{"formula": "SiO2/Si(110) stack", "case": "Si atom (bonded to 4 O at 1.61 to 1.63 Å; 4.9 Å from the defect's centre; 5.0 Å into the amorphous SiO2 from the interface) at a Si dangling bond (backed by three O) (charge 0; spin moment 1 μB; 4.3 Å into the amorphous SiO2 from the interface) in a stack", "xc": "PBEsol ΔSCF on HSE06 geometries", "remark": "atoms' shifts narrowly missed their lab check; one small model of the interface; the mean of any spin-split line; the frozen core made Si's shifts 12% too large in test molecules; includes this model's interface dipole", "core-level Si 2p binding-energy shift (relative to the mean line inside the Si without the defect) [eV]": 3.69}